[DFT-PBEsol] Fe₄ZrBaP₄ (space group C2/m), (010) surface plane, film thickness 7.7 Å (remark: doubtful): work function φ = 3.54 eV
[DFT-PBE] CaF2-type nickel disilicide, (110) surface plane, film thickness 11.4 Å: work function φ = 4.61 eV [experiment: NiSi2 (Fm-3m): work function 5.03 eV]
[DFT-PBE] L10 ZnNi, (110) surface plane, film thickness 7.7 Å: work function φ = 4.47 eV
[DFT-r2SCAN] CsCl-type SiRu (space group Pm3̄m), (110) surface plane, film thickness 8.2 Å: work function φ = 4.92 eV